{"formula": "B₂PAs", "sg": "#115", "case": "neutral vacancy on the B sublattice, 32-atom supercell", "xc": "DFT-LDA", "remark": "doubtful: the moment doesn't fit the electron count, so bands are partly filled on this k-mesh", "M_tot per cell [μB]": 1.482, "maximum local spin moment [μB]": 0.282}
{"formula": "ordered Sc₀.₇₅Al₀.₂₅N", "sg": "#139", "case": "C substitutional on N (next to 1 Al and 5 Sc), site fraction 1/16", "xc": "GGA-PBEsol", "remark": "doubtful", "M_tot per cell [μB]": 0.430, "maximum local spin moment [μB]": 0.135}
{"formula": "3C-SiC", "sg": "#216", "case": "neutral Li interstitial, 54-atom supercell", "xc": "GGA-PBE", "remark": "doubtful", "M_tot per cell [μB]": 0.249, "maximum local spin moment [μB]": 0.001}
{"formula": "BiSrO₂Cl", "sg": "#63", "case": "Se substitutional on Cl, doped with 16.7% selenium", "xc": "GGA-PBEsol", "M_tot per cell [μB]": 1, "maximum local spin moment [μB]": 0.402}
{"formula": "GeSi3O8", "sg": "Immm", "case": "Bi substituting for Ge, 1 in 4", "xc": "GGA-PBEsol", "remark": "doubtful", "M_tot per cell [μB]": 0.926}
{"formula": "GeTiO₃", "case": "Li substitutional on Ge in a sheet, site fraction 1/6", "xc": "SCAN", "M_tot per cell [μB]": 1, "maximum local spin moment [μB]": 0.326}
{"formula": "ZnSnSeTe", "sg": "#156", "case": "Cu substitutional on Sn (3-fold site), site fraction 1/8", "xc": "B3LYP", "remark": "doubtful", "M_tot per cell [μB]": 0.000, "maximum local spin moment [μB]": 0.000}
{"formula": "layered perovskite NiK₂F₄", "case": "neutral vacancy on the K sublattice, 28-atom supercell", "xc": "GGA-PBE", "remark": "doubtful", "M_tot per cell [μB]": 0.079, "maximum local spin moment [μB]": 1.711}
{"formula": "AlLaO₃", "sg": "#74", "case": "neutral vacancy on the La sublattice, 40-atom supercell", "xc": "GGA-PBEsol", "remark": "doubtful: the moment doesn't fit the electron count, so bands are partly filled on this k-mesh", "M_tot per cell [μB]": 0.832, "maximum local spin moment [μB]": 0.040}
{"formula": "MnMgBaO₃", "sg": "#5", "case": "Ga substitutional on Mg, site fraction 1/6", "xc": "r²SCAN", "remark": "doubtful", "M_tot per cell [μB]": 0.037, "maximum local spin moment [μB]": 4.374}
{"formula": "BiSbSe₃", "case": "neutral vacancy on the Bi sublattice in a sheet, 20-atom supercell", "xc": "DFT-LDA", "remark": "doubtful: the moment doesn't fit the electron count, so bands are partly filled on this k-mesh", "M_tot per cell [μB]": 0.776, "maximum local spin moment [μB]": 0.184}
{"formula": "hexagonal La₂O₃", "case": "N substitutional on O (6-fold site), 1-in-18 doping, with +1% equibiaxial strain parallel to (0001)", "xc": "HSE06@PBE", "remark": "doubtful", "M_tot per cell [μB]": 1}
{"formula": "ZrHf₂S₃Se₃", "sg": "#156", "case": "Nb substitutional on Hf (site 2 of 2), doped with 12.5% niobium", "xc": "DFT-LDA", "M_tot per cell [μB]": 1, "maximum local spin moment [μB]": 0.475}
{"formula": "WO3", "sg": "Cmmm", "case": "neutral W vacancy, under +0.75% of biaxial strain in the (110) plane, 32-atom cell", "xc": "GGA-PBEsol", "remark": "doubtful: the moment doesn't fit the electron count, so bands are partly filled on this k-mesh", "M_tot per cell [μB]": 5.779, "maximum local spin moment [μB]": 0.958}
{"formula": "β-Si₃N₄", "sg": "#176", "case": "In substitutional on Si, doped with 8.33% indium", "xc": "r²SCAN", "remark": "doubtful: the moment doesn't fit the electron count, so bands are partly filled on this k-mesh", "M_tot per cell [μB]": 0.823, "maximum local spin moment [μB]": 0.180}
{"formula": "ScAlN2", "sg": "R3m", "case": "neutral Al interstitial, 28-atom cell", "xc": "GGA-PBEsol", "remark": "doubtful: the moment doesn't fit the electron count, so bands are partly filled on this k-mesh", "M_tot per cell [μB]": 0.794, "maximum local spin moment [μB]": 0.095}
{"formula": "rock-salt CaS", "sg": "#225", "case": "P substitutional on S, doped with 6.25% phosphorus", "xc": "DFT-LDA", "M_tot per cell [μB]": 0.966, "maximum local spin moment [μB]": 0.242}
{"formula": "Ca₂AsCl", "sg": "#156", "case": "neutral vacancy on the Ca sublattice (4-fold site), 36-atom supercell, +1.5% in-plane biaxial strain, (0001)-oriented in the ordered crystal's frame", "xc": "GGA-PBEsol", "remark": "doubtful", "M_tot per cell [μB]": 2}
{"formula": "Ba₃Si₄", "sg": "#136", "case": "Cs substitutional on Ba (site 2 of 3), site fraction 1/12", "xc": "r²SCAN", "remark": "doubtful", "M_tot per cell [μB]": 0.800, "maximum local spin moment [μB]": 0.051}
{"formula": "InGa2Al3N6", "sg": "P3m1", "case": "Pb substituting for Al (site 1 of 3), 1 in 9", "xc": "PW91", "M_tot per cell [μB]": 0.950, "maximum local spin moment [μB]": 0.188}
{"formula": "MgZnSi2N4", "sg": "Pc", "case": "neutral Si vacancy (site 1 of 2), 32-atom cell", "xc": "PBEsol+U", "remark": "doubtful: the moment doesn't fit the electron count, so bands are partly filled on this k-mesh", "M_tot per cell [μB]": 2.818, "maximum local spin moment [μB]": 0.496}
{"formula": "ordered In₀.₅Ga₀.₅S₀.₅Se₀.₅", "sg": "#156", "case": "As substitutional on S (next to 3 In), site fraction 1/8", "xc": "revPBE+D3(BJ)", "remark": "doubtful: the moment doesn't fit the electron count, so bands are partly filled on this k-mesh", "M_tot per cell [μB]": 0.556, "maximum local spin moment [μB]": 0.138}
{"formula": "SnGeSi2O8", "sg": "Pmmm", "case": "Bi substituting for Sn, 1 in 4", "xc": "PW91", "remark": "doubtful: the moment doesn't fit the electron count, so bands are partly filled on this k-mesh", "M_tot per cell [μB]": 0.765, "maximum local spin moment [μB]": 0.141}
{"formula": "ZnCd₂Mg₃Se₆", "sg": "#8", "case": "P substitutional on Se (site 5 of 6), doped with 16.7% phosphorus", "xc": "LDA+U", "remark": "doubtful", "M_tot per cell [μB]": 0.000, "maximum local spin moment [μB]": 0.000}
{"formula": "B20 FeSi", "case": "As substitutional on Si, site fraction 1/16", "xc": "r²SCAN", "remark": "doubtful: the moment doesn't fit the electron count, so bands are partly filled on this k-mesh", "M_tot per cell [μB]": 15.96, "maximum local spin moment [μB]": 1.751}
{"formula": "ordered Na₀.₅Li₀.₅NbO₃", "sg": "#146", "case": "neutral Nb antisite on the Li site, 40-atom supercell", "xc": "GGA-PBE", "M_tot per cell [μB]": 2.001}
{"formula": "VNbO4", "sg": "Imm2", "case": "F substituting for O (next to 1 Nb and 2 V), 25% F", "xc": "LAK", "M_tot per cell [μB]": 3, "maximum local spin moment [μB]": 2.362}
{"formula": "ordered Hf₀.₅Zr₀.₅Si₀.₅Ge₀.₅O₄", "sg": "#82", "case": "vanadium substitutional on Zr, site fraction 1/4", "xc": "GGA-PBE", "M_tot per cell [μB]": 1, "maximum local spin moment [μB]": 0.901}
{"formula": "M'-YTaO4", "sg": "P2/c", "case": "neutral Ta vacancy, 24-atom cell", "xc": "GGA-PBE", "M_tot per cell [μB]": 5}
{"formula": "AlCl3", "case": "neutral Al vacancy in a sheet, 32-atom cell", "xc": "GGA-PBEsol", "M_tot per cell [μB]": 1, "maximum local spin moment [μB]": 0.375}
{"formula": "ZnMg₂O₃", "sg": "#11", "case": "neutral vacancy on the Zn sublattice, 24-atom supercell", "xc": "DFT-LDA", "remark": "doubtful: the moment doesn't fit the electron count, so bands are partly filled on this k-mesh", "M_tot per cell [μB]": 1.555, "maximum local spin moment [μB]": 0.157}
{"formula": "GeCS4", "sg": "I-4", "case": "Sb substituting for Ge, 1 in 5", "xc": "DFT-LDA", "M_tot per cell [μB]": 1, "maximum local spin moment [μB]": 0.175}